{"compound": "tetragonal BaZrN₂", "space_group": "P4/nmm", "method": "r²SCAN", "combined compliance S11 + S12 (0 K) [1/TPa]": 5.02, "compliance coefficient S13 (0 K) [1/TPa]": -2.66, "compliance coefficient S33 (0 K) [1/TPa]": 10.2}